Formula; Symmetry; Case; Method; Result
TaN; No. 189; migration of the Ir interstitial; r2SCAN meta-GGA; "Q_B(Ir, TS) from Bader charge analysis -0.59 e; μ(Ir) at the transition state 0 μB; defect relaxation volume in the saddle-point configuration 20.7 Å^3; minimum Ir-N distance at the transition state 1.94 Å; minimum Ir-Ta distance at the transition state 2.22 Å"
(2×2) phase of fcc-site O on Ir(111) at 1/4 ML coverage; -; Ir atom (bonded to 9 C) of intact adsorbed (1,5-cyclooctadiene)(ethylcyclopentadienyl)iridium, surface coverage 0.98 nm⁻²; r2SCAN on r2SCAN+rVV10 geometries; "Bader atomic charge q(Ir) in the electronic ground state 0.55 e; Bader atomic charge q(Ir) in the core-hole final state, hole charge counted 0.42 e; extra electrons in the adsorbate's Bader volumes with the core hole relative to the ground state (overestimate of charge transfer) 0.57"